Computed values

MnCoNi6 (space group P4/mmm) / LDA (remark: doubtful: it includes the strain energy of another functional's geometry) / heat of formation 0.0 eV atom⁻¹
Cd2Zn2TeSe3 (space group Fmm2) / LDA / heat of formation -0.5 eV atom⁻¹
Ti2HfMoSi4 (space group Pmm2) / GGA-PBE / heat of formation -0.4 eV atom⁻¹
SrCaZr2O6 (space group P4mm) / r²SCAN / heat of formation -3.5 eV atom⁻¹
Ru2Al3 (space group P6_3/mmc) / GGA-PBEsol / heat of formation -0.1 eV atom⁻¹
Pb2HfTiO6 (space group R3m) / GGA-PBE (remark: doubtful: it includes the strain energy of another functional's geometry) / heat of formation -2.4 eV atom⁻¹
HfZrCrN3 (space group P3m1) / GGA-PBEsol / heat of formation -1.5 eV atom⁻¹
Pr2Ni3Sn6 (space group I4mm) / GGA-PBE / heat of formation -0.4 eV atom⁻¹
BaSrHf2O6 (space group R3m) / r²SCAN (remark: doubtful) / heat of formation -3.6 eV atom⁻¹
PZT 50/50 (space group P4/mmm), relaxed from Cmmm / MACE-MPA-0 (machine-learned potential) / heat of formation -2.5 eV atom⁻¹
Mg7PbSe6Te2 (space group Amm2) / LDA / heat of formation -1.0 eV atom⁻¹
BiSbSeTe2 (space group C2/m), C2/m order with 56% unlike pairs / LAK (remark: doubtful: it includes the strain energy of another functional's geometry) / heat of formation -0.1 eV atom⁻¹